DFT results

crystal & case & method & remark & result \\
\hline
hexagonal ZnO (P63mc) with Sc substituting for 6.25% of the Zn atoms (2.6×10²¹ cm⁻³) & periodic dopants in charge state q = 0, undoped lattice parameters from r2SCAN, w/o SOC & HSE06 on r2SCAN geometries & this method missed its lab check & optical effective mass along c (undoped host with as many electrons in rigid bands) 0.538 m_e; optical effective mass perpendicular to c (undoped host with as many electrons in rigid bands) 0.557 m_e \\
gaseous Zn2Cl4 in the saturated vapor over solid ZnCl2 & layered structure, space group P42/nmc, 2 formula units per primitive cell & r2SCAN+rVV10//rev-vdW-DF2 & the same calculation in rev-vdW-DF2 missed its lab check on differences between like compounds; melting and decomposition are ignored & mole fraction (at the temperature where the vapor pressure is 1 Torr) 0.013 \\